Simulation summary

When MnAlCl$_5$ (manganese aluminum chloride) [C2/c] is calculated with r2SCAN+U, the theoretical lowest direct bandgap is 4.59 eV. When LiRh$_6$B (lithium rhodium boride) [R-3] is calculated with DFT (r2SCAN), the heat of formation is -0.11 eV per atom. We ran r2SCAN+rVV10 on CrOCl [Pmmn] and found that its theoretical lowest direct bandgap is 1.72 eV. Measurements on it find a band gap of 2.8 eV (bulk). We ran r2SCAN+D4 on NH$_4$SiBr$_3$ [R3c] and found that its total magnetic moment per atom is 0.00 μ_B/atom. We ran r2SCAN+U on MgNiF$_5$ (magnesium nickel fluoride) [P-1] and found that its total magnetic moment per atom is 0.00 μ_B/atom. When Ag$_3$Co$_2$F$_7$ (silver cobalt fluoride) [Fmm2] is calculated with r2SCAN+U, the largest atom-resolved magnetic moment is 2.61 Bohr magnetons, the spontaneous magnetization is 0.00 T and the energy gain of the FM state over the most stable alternative spin configuration is -46 meV per magnetic atom. We ran r2SCAN+rVV10 on RbMn$_2$CuP$_2$ (rubidium manganese copper phosphide) [P4/nmm] and found that its V/N is 19.0 A^3/atom. When K$_3$Mn$_2$Cl$_7$ (potassium manganese chloride) [I4/mmm] is calculated with r2SCAN+U+rVV10, the largest atom-resolved magnetic moment is 4.42 Bohr magnetons, the spontaneous magnetization is 0.00 T and the energy gain of the FM state over the most stable alternative spin configuration is -40 meV per magnetic atom. We ran DFT (r2SCAN) on KBe$_4$SbO$_7$ [F-43m] and found that its density is 4.41 g/cm3, its E$_{compound}$ − E$_{competing}$ phases is -21 meV per atom and its cohesive energy is 5.50 eV per atom. When Cs$_3$NiBr$_5$ (cesium nickel bromide) [I4/mcm] is calculated with DFT (PBE), the density is 3.78 g/cm3, the E$_{compound}$ − E$_{competing}$ phases is 31 meV per atom and the cohesive energy is 2.85 eV per atom. When CaAl$_2$Te$_4$ (calcium aluminum telluride) [I422] is calculated with r2SCAN+rVV10, the heat of formation is -0.90 eV per atom. We ran r2SCAN+rVV10 on Bi$_2$Hf$_5$S$_{13}$ (bismuth hafnium sulfide) [P2/m] and found that its theoretical VBM–CBM gap is 1.19 eV.